{"compound": "rhombohedral ZnAlPS", "space_group": "R3m", "method": "HSE", "calculated band gap [eV]": 3.02}
{"compound": "monoclinic Sr2ZnGeN(010)", "space_group": "P21/m", "system": "7.5 Å thin film", "method": "HISS", "remark": "doubtful", "calculated band gap [eV]": 0.26}
{"compound": "TiIrCoSi", "space_group": "F-43m", "method": "HSE", "remark": "not the ground state", "calculated band gap [eV]": 1.01}
{"compound": "Sc5CO5", "space_group": "C2/m", "system": "(100) surface, 14.2 Å film", "method": "HSEsol", "calculated band gap [eV]": 0.00}